Calculated properties

According to optB88-vdW//rev-vdW-DF2, CH4 adsorbed on Ir(111) precovered with 7.8 CH per nm² (1.03 nm² cell) (remark: the same calculation in rev-vdW-DF2 missed its lab check on clean surfaces) has an E$_{ad}$ (negative = bound) of -0.22 eV and a ΔΔE_ads vs. clean surface (positive = weaker binding) of -0.04 eV.
At the rev-vdW-DF2//r2SCAN+rVV10 level, H/m-ZrO$_2$(001), hydroxylated, 7.5 bridging OH nm⁻² (adsorbate loading of 0.93 per nm²) (remark: not checked against measurements) shows an energy of adsorption, negative when adsorption is favorable of -1.02 eV and an E(adsorbate/surface) − E(surface) − ½E(H$_2$) of 1.41 eV.
At the rev-vdW-DF2 level, CO$_2$ on the (0001) surface of ruthenium precovered with 9.8 oxygen atoms per nm² (slab area 1.02 × 10⁻¹⁴ cm² per cell) (remark: this method missed its lab check on clean surfaces) shows an E$_{ad}$ (negative = bound) of -0.21 eV.
According to r2SCAN+rVV10, HF adsorbed on Mo(110)-(2×1)-O with 0.5 ML O in threefold hollows (molecular adsorbate, areal density 0.89 nm⁻²) (remark: not checked against measurements; at best metastable, as a reacted form is lower in r2SCAN+rVV10) has an energy of adsorption, negative when adsorption is favorable of -0.51 eV.
At the HSE06-D3//r2SCAN+rVV10 level, Hf(OMe)4 adsorbed on amorphous SiO2 with 2.1 OSiMe3 and 2.1 OH per nm² (molecular adsorbate, areal density 0.69 nm⁻²) (remark: not checked against measurements; one small patch, and a learned potential made the glass; counts from the monomer, though the vapour can be largely dimers; the surface is metastable, as it has a lower form; at best metastable, as a reacted form is lower in r2SCAN+rVV10) shows an energy of adsorption, negative when adsorption is favorable of -1.20 eV.
According to RPA@PBEsol//r2SCAN+rVV10, NH2 adsorbed on bare θ-TaN(0001), ending in Ta (coverage 1.12 per nm², intact) (remark: not checked against measurements; the surface is metastable, as it has a lower form; at best metastable, as a reacted form is lower in r2SCAN+rVV10) has an energy of adsorption, negative when adsorption is favorable of -4.26 eV.
According to HSE06-D3//r2SCAN+rVV10, acetylacetone (enol) adsorbed on bare bixbyite In2O3(111) (coverage 0.56 per nm², intact) (remark: at best metastable, as a reacted form is lower in r2SCAN+rVV10) has an energy of adsorption, negative when adsorption is favorable of -1.91 eV.
At the RPBE-D3//r2SCAN+rVV10 level, Me2O adsorbed on hydroxylated α-Al2O3(0001), with 15.3 bridging OH per nm² (molecular adsorbate, areal density 0.73 nm⁻²) (remark: not checked against measurements) shows an energy of adsorption, negative when adsorption is favorable of -0.50 eV.
At the r2SCAN+rVV10 level, Mo(CO)6 adsorbed on β-Si3N4(0001) with 6.0 F and 6.0 NH per nm² (coverage 0.67 per nm², intact) (remark: not checked against measurements) shows an energy of adsorption, negative when adsorption is favorable of -0.54 eV.
According to RPBE//rev-vdW-DF2, NiCp2 adsorbed on Ni/Si-terminated NiSi(111) (remark: the same calculation in rev-vdW-DF2 missed its lab check) has an E$_{ad}$ (negative = bound) of -0.67 eV and a formation energy (reference species: Ni(s), CH$_4$(g), H$_2$(g)) of 13.28 eV.
At the r2SCAN+rVV10 level, CH3COOH adsorbed on clean RuO$_2$(110) (molecular adsorbate, areal density 0.85 nm⁻²) (remark: this method missed its lab check; the slab's magnetism is unchecked; the slab's magnetism is probably much exaggerated; at best metastable, as a reacted form is lower in r2SCAN+rVV10) shows an energy of adsorption, negative when adsorption is favorable of -1.83 eV.
At the r2SCAN+rVV10 level, atomic Cl adsorbed on TiN(111), with a full layer of F in the places of the next N (coverage 1.08 per nm²) (remark: not checked against measurements; an idealized termination; a bond of the surface opens) shows an energy of adsorption, negative when adsorption is favorable of -2.86 eV and an E(adsorbate/surface) − E(surface) − ½E(Cl$_2$) of -1.55 eV.
At the r2SCAN+rVV10 level, SiMe3(NMe2) adsorbed on 4H-SiC(0001), with one OH on each top Si atom (coverage 1.02 per nm², intact) (remark: not checked against measurements; an idealized termination) shows an energy of adsorption, negative when adsorption is favorable of -0.64 eV.
According to ωB97M-V//r2SCAN+rVV10, iPrOH adsorbed on Si(100)-(2×1), with one OH and one H on each dimer, and every OH on the same side of the row (molecular adsorbate, areal density 0.85 nm⁻²) (remark: not checked against measurements) has an energy of adsorption, negative when adsorption is favorable of -0.83 eV.
At the r2SCAN+rVV10 level, SiCl2 adsorbed on bare Cu(111) (coverage 1.14 per nm², intact) (remark: this method missed its lab check; a lower site may have been missed; at best metastable, as a reacted form is lower in r2SCAN+rVV10) shows an energy of adsorption, negative when adsorption is favorable of -2.37 eV.
According to HSE06-D3//r2SCAN+rVV10, Hf(MeCp)2Me(OMe) adsorbed on hydroxylated monoclinic HfO2(-111), with 2.3 terminal OH and 2.3 bridging OH per nm² (molecular adsorbate, areal density 0.76 nm⁻²) (remark: not checked against measurements) has an energy of adsorption, negative when adsorption is favorable of -1.71 eV.
According to optB88-vdW//rev-vdW-DF2, atomic F adsorbed on Mo/Si-terminated tetragonal MoSi2(110) (remark: the same calculation in rev-vdW-DF2 missed its lab check) has an E$_{ad}$ (negative = bound) of -4.95 eV and a formation energy referenced to gas-phase HF and H$_2$ of -1.15 eV.
At the RPBE//rev-vdW-DF2 level, CH$_4$ on Al-terminated RuAl(100) with 5.6 preadsorbed CH$_3$ per nm² (slab area 1.07 × 10⁻¹⁴ cm² per cell) (remark: the same calculation in rev-vdW-DF2 missed its lab check on clean surfaces) shows an E$_{ad}$ (negative = bound) of 0.11 eV and a ΔΔE_ads vs. clean surface (positive = weaker binding) of 0.08 eV.
At the rev-vdW-DF2 level, CpH adsorbed on Al/Ni-terminated NiAl(110) (remark: this method missed its lab check) shows an E$_{ad}$ (negative = bound) of -0.67 eV and a formation energy referenced to gas-phase CH$_4$ and H$_2$ of 5.33 eV.
According to r2SCAN+rVV10//rev-vdW-DF2, Hdmap adsorbed on Al-terminated θ-CuAl2(001) (Hdmap: 1-dimethylamino-2-propanol) (remark: the same calculation in rev-vdW-DF2 missed its lab check) has an E$_{ad}$ (negative = bound) of -1.40 eV and a formation energy ΔE$_f$ with respect to gaseous CH$_4$, H$_2$O, NH$_3$ and H$_2$ of 3.68 eV.
At the r2SCAN+rVV10//rev-vdW-DF2 level, SiH$_4$(ads) on CoSi$_2$(111) with Si termination (remark: the same calculation in rev-vdW-DF2 missed its lab check; an adsorbed state has a lower form, perhaps behind a barrier) shows an E$_{ad}$ (negative = bound) of -0.21 eV.
At the rev-vdW-DF2//r2SCAN+rVV10 level, MeCHO adsorbed on diamond(100)-(2×1), with one H on each dimer atom (molecular adsorbate, areal density 0.99 nm⁻²) (remark: not checked against measurements) shows an energy of adsorption, negative when adsorption is favorable of -0.21 eV.
According to rev-vdW-DF2, PhNH2 on bare Ta(110) (molecular adsorbate, areal density 0.81 nm⁻²) (remark: the same calculation in r2SCAN+rVV10 missed its lab check) has an energy of adsorption, negative when adsorption is favorable of -3.17 eV.
At the r2SCAN+rVV10//rev-vdW-DF2 level, ZrBr4 adsorbed on Si-terminated ZrSi2(021) (axes c < a < b) (remark: the same calculation in rev-vdW-DF2 missed its lab check) shows an E$_{ad}$ (negative = bound) of -1.73 eV and a formation energy (reference species: Zr(s), HBr(g), H$_2$(g)) of -7.65 eV.